Computed values

formula	space group	system	method	remark	classical electron capture barrier at charge -1 from the configuration coordinate diagram [eV]	Marcus activation energy for electron capture by the defect in charge state -1 [eV]	E$_b$ (Marcus), hole capture, q = -2 [eV]
HfO$_2$	No. 29	tantalum substituting for hafnium, μ$_{tot}$(q = -1) = 2 μB, μ$_{tot}$(q = -2) = 1 μB	hybrid DFT (HSE06)	one charge is never the lowest (negative U); from an extrapolated curve; such barriers missed their lab check, and real ones can be far lower	0.44	0.20	1.59